First-principles data

We ran rev-vdW-DF2 on ordered Zr2In0.5Al0.5 in P-6m2, hexagonal and found that its D(E) averaged from about 0.2 eV below to about 0.2 eV above E_F is 0.988 states/eV per atom.

When Ni2Ce3O6 in I4/mmm, tetragonal is calculated with PBEsol+SOC, the D(E) averaged from about 0.4 eV below to about 0.4 eV above E_F is 1.448 states/eV per atom, the maximum local spin moment is 0.498 Bohr magnetons and the largest magnitude of the atomic orbital moment μ_L is 0.251 Bohr magnetons.

We ran PBEsol on LaY3O4F4 in I4mm (remark: doubtful: the cell and its end members may not have kept one structure) and found that its excess enthalpy over a mechanical mixture of P4/nmm YOF and P4/nmm LaOF is 17.08 meV/atom.

We ran HSEsol on W2VHf in F-43m, cubic and found that its bulk modulus K is 233 GPa.

We ran r2SCAN+rVV10 on ScK2SbTe3S in Pm, monoclinic (remark: doubtful) and found that its CBM effective mass is 0.36 m₀.

We ran PBEsol on GaBaPO in P3m1, trigonal and found that its ΔH_f is -1.5 eV atom⁻¹.

We ran r2SCAN+D4+SOC on RbMgH2F in P4/mmm and found that its calculated band gap is 3.4 eV.

When La3BiAs2 in Immm is calculated with HSE06, the volume per atom is 32 A^3/atom.

When AlAgMg2Se4 in I-42m, tetragonal is calculated with LDA (remark: doubtful), the directionally averaged hole effective mass (harmonic mean) is 0.487 m₀.

When ZnCdHg2O4 in I-42m, tetragonal is calculated with PET-OMat-S (machine-learned potential), the volume per atom is 16 A^3/atom.

We ran rev-vdW-DF2 on hcp Ru ([1-100] axis strained uniaxially by +2%) (remark: doubtful: the k-mesh, or the interpolation on it, may be too coarse) and found that its frequency of the lowest Γ-point optical mode (negative values denote imaginary frequencies) is 191.4 cm^-1.

When CaB2HfO6 in R-3c, rhombohedral (-1.2% biaxial strain parallel to (0001)) is calculated with PBEsol (remark: without LO-TO splitting), the ω_max(Γ) is 1251 cm^-1.